Calculated properties

According to r2SCAN+rVV10, a free-standing (111) film of 4 cation layers cut from monoclinic (P21/c) ZrO2 (bare) (remark: the same calculation in HSE06 missed its lab check; the k-mesh can miss a band edge) has an average bulk-referenced IP of the two surfaces of 7.23 eV.
At the LAK + Boltzmann transport with a constant mean free path level, CsCl-type LuPd (geometry optimized at the r²SCAN level) (remark: not checked against measurements) shows a transverse ordinary magnetoresistance Δρ/ρ0 (three-axis mean, B × mean free path = 100 T·nm) of 0.51 %, a transverse ordinary magnetoresistance Δρ/ρ0 (three-axis mean, B × mean free path = 1000 T·nm) of 15 %, a longitudinal orbital MR (three-axis average, field × mean free path = 100 T nm) of 0.39 % and a longitudinal orbital MR (three-axis average, field × mean free path = 1000 T nm) of 9.3 %.
According to rev-vdW-DF2, Al/Rh-terminated RhAl(110) with one Al atom 4.3 Å below the surface replaced by F has a vertical position of F above the clean surface's outermost atoms of -4.39 Å, an off-site displacement of F of 0.08 Å, a r(F–nearest Rh) of 2.60 Å, a r(F–nearest Al) of 2.88 Å, a Bader effective charge of F of -0.71 e and a largest atomic displacement in the host lattice of 0.10 Å.
At the optB88-vdW//rev-vdW-DF2 level, the CHCCH adsorbate on Mo(110) (remark: the same calculation in rev-vdW-DF2 missed its lab check) shows a formation energy referenced to gas-phase CH4 and H2 of 2.14 eV.